Simulation summary

compound & space group & system & method & remark & result \\
\hline
GaIn6N7 & R-3 & - & PET-MAD-S 1.6 (machine-learned potential) & - & incompressibility 190 GPa \\
CuAgYCa & F-43m & point defect Ag_Ca⁰, 32-atom simulation cell, with respect to the elemental phases & mBEEF & doubtful: it includes the strain energy of another functional's geometry & formation energy E_f 0.56 eV \\
Mg3MnO4 & I4/mmm & (100) surface, 4.3 Å film & PBEsol+SOC & not the ground state & EA 2.34 eV \\
GaAs & - & point defect Ti_Ga, 1-in-16 replacement & r2SCAN meta-GGA & - & a-axis length 5.684 Å; avg. dopant–NN distance (4 neighbors) 2.505 Å; volume change per atom 0.780 % \\
GaIn7Se8 & - & point defect Vac_In⁰ (site 1 of 3) in a sheet, supercell of 32 atoms & r2SCAN meta-GGA & doubtful & net spin magnetisation per cell 0.333 μB; maximum site-projected spin moment 0.045 μB \\
Zn3NiZr4 & P4/mmm & (110) surface plane, d_slab = 11.5 Å & HISS & - & density of states N(E) averaged over approximately EF ± 0.2 eV 0.663 states/eV per atom \\
W2Mo & I4/mmm & (100) surface, 11.0 Å film & r2SCAN+SOC & - & γ_surf 4.10 J m⁻² \\
Fe3V2Si & P6_3/mmc & (10-10) surface plane, d_slab = 12.0 Å & r2SCAN meta-GGA & doubtful & workfunction 4.50 eV \\
GaPdCaSr & C2 & point defect Ge_Ga, 1-in-7 replacement & HSE06 hybrid DFT & doubtful: it includes the strain energy of another functional's geometry & substitution energy -0.29 eV \\
Al5Ga3P8 & Amm2 & point defect H_i⁰, 32-atom simulation cell, with respect to the elemental phases & r2SCAN meta-GGA & - & formation energy E_f 2.02 eV \\
CaGe2O5 & Pbam & point defect Au_Ca, 1-in-4 replacement & vdW-DF-cx & doubtful: it includes the strain energy of another functional's geometry & substitution energy 9.07 eV \\
GaCsSe2 & C2/c & point defect As_Se, 1-in-16 replacement & HSE06 hybrid DFT & - & substitution energy 2.12 eV \\
Bi2Sb2SeSTe4 & - & nanosheet & HSEsol & - & valence band maximum below the vacuum level 5.60 eV \\
P2Se3 & P2_1/c & - & rev-vdW-DF2 & doubtful: it relaxed to a cell whose proportions differ from the given one's by over 8% & harmonic average of the effective mass of holes over crystal directions 0.779 mₑ \\
HfZrTaSe6 & P3m1 & P substituting for Se (site 2 of 6), 1 in 24 & r2SCAN+D3(BJ) & - & a-axis length 3.665 Å; c lattice constant 18.49 Å; avg. dopant–NN distance (3 neighbors) 2.525 Å; volume change per atom -1.102 % \\
Co5Ir & P-62m & (10-10) surface plane, d_slab = 7.5 Å & HSE06 hybrid DFT & - & workfunction 4.27 eV \\
AlCu3Nb2 & P6_3/mmc & - & DFT (PBEsol) & - & polycrystalline shear wave velocity 2.875 km/s; Debye temperature from elastic wave velocities 400.2 K \\
Al4Pd5Mg & P4/mmm & (110) surface plane, d_slab = 8.6 Å & DFT (PBEsol) & - & workfunction 4.63 eV \\
Pd2Pt4V & C2/m & (110) surface plane, d_slab = 3.5 Å & DFT (PBEsol) & - & workfunction 5.03 eV \\
GaZnCu2Te4 & I-42m & point defect Mn_Cu, 1-in-8 replacement & DFT (PBEsol) & - & density of states N(E) averaged over approximately EF ± 0.4 eV 0.358 states/eV per atom; near-EF spin polarization 10.48 %; net spin magnetisation per cell 4.472 μB; maximum site-projected spin moment 4.044 μB \\
TiNb2HfO8 & Imm2 & - & r2SCAN+rVV10 & - & cell volume per atom 11.6 A^3/atom \\
NiSiO3 & C2/c & point defect Vac_O⁰ (site 1 of 3), supercell of 40 atoms & HSE06 hybrid DFT & doubtful: the run may have ended in a false, metastable or unconverged electronic or spin state & calculated largest gap near EF 2.786 eV; calculated occupied-unoccupied gap 2.786 eV; net spin magnetisation per cell 14 μB \\
TiZr2N & Immm & (100) surface plane, d_slab = 9.9 Å & r2SCAN+SOC & - & workfunction 2.81 eV \\
BaMg2 & P63/mmc & Sr substituting for Ba, 1 in 12 & mBEEF & - & density of states N(E) averaged over approximately EF ± 0.4 eV 0.752 states/eV per atom \\